First-principles data

Crystal; Space group; System; Method; Theoretical band-gap energy [eV]
TiCoSi; P-62m, no. 189; under uniaxial strain of -3% in the [1-100] direction, other dimensions fixed; PBEsol; 0.00
BaSrZr2O6; Pmm2, no. 25; -; GW (G0W0 from PBE); 4.68